Calculated properties

| compound | symmetry | case | functional | result |
|---|---|---|---|---|
| Mg3SeS2 | Immm | (010) surface, ending in Mg3SeS2 over Mg3SeS2 | DFT (r2SCAN) | outward relaxation of surface Mg atoms relative to the slab center -0.13 angstrom; outward relaxation of surface S atoms relative to the slab center 0.03 angstrom; outward relaxation of surface Se atoms relative to the slab center 0.16 angstrom |
| Sc7Te | Cmcm | (010) surface, ending in 2 Sc over Sc2Te | DFT (r2SCAN) | outward relaxation of surface Sc atoms relative to the slab center -0.18 angstrom |
| chalcopyrite GaAlAs₂ (102) | No. 122 | terminated by GaAlAs₂ over GaAlAs₂ | DFT (r2SCAN) | outward relaxation of surface As atoms relative to the slab center 0.22 angstrom; outward relaxation of surface Ga atoms relative to the slab center -0.47 angstrom; outward relaxation of surface Al atoms relative to the slab center -0.45 angstrom |
| MgHfO₃ (112̄0) | No. 161 | terminated by half a layer of O over O, half a layer of O and Mg₂Hf₂ | DFT (r2SCAN) | outward relaxation of surface O atoms relative to the slab center -0.95 angstrom |
| Sc2TaRu3 | Cmmm | (010) surface, ending in Sc over Ru | DFT (r2SCAN) | outward relaxation of surface Sc atoms relative to the slab center 0.00 angstrom |
| CaZn₂As₂ (0001) | No. 164 | terminated by Zn over As | DFT (r2SCAN) | outward relaxation of surface Zn atoms relative to the slab center -0.27 angstrom |
| BaFe₂(P₂O₇)F₂ (100) | No. 59 | terminated by half a layer of Fe over 2 O | r2SCAN+U | outward relaxation of surface Fe atoms relative to the slab center -0.56 angstrom |
| β-V₃S (110) | - | terminated by V over 2 V | DFT (r2SCAN) | outward relaxation of surface V atoms relative to the slab center -0.34 angstrom |
| LaRhAl₆ (102) | No. 123 | terminated by Al over 2 Al | DFT (r2SCAN) | outward relaxation of surface Al atoms relative to the slab center -0.53 angstrom |
| Fe4Pt | I4/m | (100) surface, ending in Fe over Fe and Pt | DFT (r2SCAN) | outward relaxation of surface Fe atoms relative to the slab center -0.14 angstrom |
| ThCr2Si2-type LaCo₂P₂ (001) | - | terminated by half a layer of La over P | DFT (r2SCAN) | outward relaxation of surface La atoms relative to the slab center -0.41 angstrom |
| Mg₃Ru₂ (100) | No. 213 | terminated by Mg over Ru | DFT (r2SCAN) | outward relaxation of surface Mg atoms relative to the slab center 0.06 angstrom |
| Ba₂Zn₃As₂O₂ (105) | No. 139 | terminated by half a layer of O over Zn | DFT (r2SCAN) | outward relaxation of surface O atoms relative to the slab center -0.38 angstrom |
| Tm₆Ni₂Ga (011) | No. 71 | terminated by half a layer of Ga over Tm | DFT (r2SCAN) | outward relaxation of surface Ga atoms relative to the slab center -0.52 angstrom |
| Sr4AlRuO8 | Cmmm | (101) surface, ending in Sr4AlRuO8 over Sr4AlRuO8 | DFT (r2SCAN) | outward relaxation of surface Sr atoms relative to the slab center -0.12 angstrom; outward relaxation of surface Al atoms relative to the slab center -0.14 angstrom; outward relaxation of surface Ru atoms relative to the slab center -0.09 angstrom |
| SrIrO₄ (010) | No. 15 | terminated by SrO₂ over Ir | DFT (r2SCAN) | outward relaxation of surface Sr atoms relative to the slab center -0.21 angstrom; outward relaxation of surface O atoms relative to the slab center -0.02 angstrom |